At the HSE06 level, zinc-site germanium in zinc-blende ZnS in F-43m (M_tot = 0 μ_B at q = +2, M_tot = 1 μ_B at q = +1) shows a mass-weighted displacement ΔQ between the charge states (+2/+1) of 2.38 amu^½ Å and a largest displacement of an atom between the charge states (+2/+1) of 0.16 Å.

According to RPBE on rescaled r²SCAN geometries, a self-supporting film (orientation (001), thickness 1.19 nm) of Mo2N in I4_1/amd (18 atomic planes thick, at 300 K, I ∥ the better-conducting in-plane <100> axis) (remark: not checked against measurements) has a ballistic conductance per width of 10.3 G₀/nm, a ballistic conductance per cross-sectional area of 0.666 ×10¹⁵ S/m², a ratio to the bulk's ballistic conductance per area of 0.721 and a ratio to the bulk's conductivity (at the same constant relaxation time) of 0.759.

According to r²SCAN with HSE06 band edges, aluminum-site vanadium in α-AlF3 in R-3c (remark: a further charge may be stable; this method missed its lab check) has a lowest stable charge of -1 e.

At the optB88-vdW//rev-vdW-DF2 level, the reaction C2H6* → 2 CH3* on Sc/Si-terminated ScSi(010) (axes c < a < b) (remark: the same calculation in rev-vdW-DF2 missed its lab check) shows an activation barrier from the adsorbed reactant of 2.12 eV and an energy of the transition state relative to the gas-phase reactant of 1.71 eV.

At the r²SCAN ΔSCF on r²SCAN+rVV10 geometries level, a Si atom (in a molecule with no bond to the surface; bonded to 4 O) of intact adsorbed Si(OEt)4 on hydroxylated (0001) surface of α-Al2O3 with a bridging OH density of 15.3 nm⁻² (adsorbate coverage of 0.73 per nm²) (remark: not checked against measurements) shows a core-level Si 2p3/2 binding-energy shift (relative to Si bonded to 4 O in gaseous Si(OEt)4) of -0.45 eV, an initial-state part of the Si 2p3/2 shift (relative to Si bonded to 4 O in gaseous Si(OEt)4) of 0.27 eV and a final-state (screening) part of the Si 2p3/2 shift (relative to Si bonded to 4 O in gaseous Si(OEt)4) of -0.72 eV.

At the r²SCAN level, F diffusion along the Σ11 (113)[1-10] symmetric tilt grain boundary in bcc Mo (remark: this method missed its lab check) shows a segregation energy from its most stable site in bulk Mo (negative if bound) of -2.74 eV.

At the r²SCAN+rVV10 level, the removal of one surface atom as AlCl3(g) on initially bare AlN(10-10), after adsorbing 6.5 Cl per nm² (0.93 nm² cell) (remark: not checked against measurements; a rebuilt layer, which a real surface needn't reach; an upper bound) shows a removal energy (at the easiest site found, with any ligands taken from the surface) of 6.48 eV.

At the binary-encounter-Bethe (BEB) theory on G0W0 levels//ωB97X-D3(BJ) level, gaseous PbCl2 (name: lead dichloride) (remark: not checked against measurements; too low, as an outer core shell is left out) shows a total electron-impact ionization cross section at 12 eV of 0.505 Å², a total electron-impact ionization cross section at 15 eV of 2.61 Å², a total electron-impact ionization cross section at 20 eV of 5.60 Å², a total electron-impact ionization cross section at 30 eV of 9.19 Å², a total electron-impact ionization cross section at 50 eV of 11.5 Å² and a total electron-impact ionization cross section at 70 eV of 11.5 Å².

According to ωB97M-V//ωB97X-D3(BJ), the product complex of the gas-phase ligand exchange TiCpCl3 + Zn(C2H5)2 → Ti(C2H5)CpCl2 + Zn(C2H5)Cl (in the singlet electronic state) (remark: not checked against measurements) has an enthalpy at 298 K relative to the separated reactants of -62.9 kJ/mol.

At the rev-vdW-DF2 on r²SCAN+rVV10 geometries level, the reaction Si-O + NH3 → Si-NH2 + H-O of one molecule with one Si-O bond in La2Si2O7 (amorphous) (one site chosen for a low-lying TS, bond length 1.63 Å, attacked Si neighbors: 4 O, leaving O neighbors: 1 Si + 2 La, angles to the bond: 100°, 130°) (remark: barely checked against measurements; a learned potential made the glass; other bonds change too; probably about 0.2 eV too low, to judge by coupled cluster on molecules; the search is unsure in glasses with a metal; the highest of 3 saddles; includes the molecule's move from another atom, where it may react more easily) shows an activation barrier (from the molecule's lowest state beside the bond) of 0.89 eV.

According to r²SCAN with semicore states, an O atom (bonded to 1 In and 2 Ga at 1.88 to 2.11 Å) in amorphous In-Ga oxide (In:Ga = 3:1) (defect-free, quenched sample 6) (remark: such values missed their lab check; a learned potential made the glass) has a quadrupole coupling C_Q of ¹⁷O of 2.89 MHz.

At the r²SCAN level, cobalt diffusion via vacancies in RhSi in Pnma (Rh-site species + V_Rh pair, cell setting b < a < c, chemical-potential range cut off by elemental precipitation or spontaneous vacancies, stability against other compounds not imposed) (remark: this method missed its lab check; an upper bound; diffusion in real samples may be far faster) shows an activation energy of diffusion with equilibrium vacancies (Rh-rich) of 5.54 eV and an activation energy of diffusion with equilibrium vacancies (Si-rich) of 3.85 eV.

At the rev-vdW-DF2 level, AlH(CH3)2Cl surface species on a NiAl(100) slab with aluminum termination (remark: a bond is so stretched that an adsorbate may be little more than its pieces; some starts fell apart, so it may be short-lived) shows a shortest bond from adsorbate Al to surface Al of 2.68 Å, a shortest bond from adsorbate C to surface Al of 2.04 Å, a shortest bond from adsorbate Cl to surface Al of 2.31 Å, a shortest bond from adsorbate H to surface Al of 1.73 Å, a Al-C bond length within the adsorbate of 1.97 Å and a Al-Cl bond length within the adsorbate of 2.41 Å.

At the PBEsol level, the band of the Si-Cl stretch of Cl bonded to Si (mixed with the Ru-Si stretch of Si bonded to three Cl and Ru; one mode per cell) at the reacting site after the step SiCl4 → SiCl3* + Cl* on bare (0001)-oriented Ru (cell area 1.0 nm²) (remark: not checked against measurements; the product may have lower forms) shows an infrared intensity (per cell, field normal to the surface) of 68 km/mol.

According to rev-vdW-DF2 on rescaled r²SCAN+rVV10 geometries, cleavage on the (10-10) plane of HfS2 in P-3m1 (1T polytype, cut between atomic planes 1.05 Å apart, with S outermost on both sides) (remark: not checked against measurements; may depend on the slab's thickness) has a relaxed work of separation (both faces together, in the 1×1 cell) of 1.629 J/m².

At the PBEsol on HSE06 geometries level, Al on B's site next to Si on B's site in h-BN in P63/mmc (at the measured lattice, charge 0, spin 1/2, about C1 symmetry, nucleus: N with 2 B at 1.42 to 1.44 Å and 1 Si at 1.70 Å, 1.7 Å from the atom with the most spin) shows an isotropic ¹⁴N hyperfine coupling a of 19.7 MHz, an axial ¹⁴N hyperfine coupling b (A∥ = a + 2b) of 2.62 MHz, a quadrupole coupling eQVzz/h of ¹⁴N of -0.94 MHz and a net spin on the atom (in its Voronoi cell) of 0.051 electrons.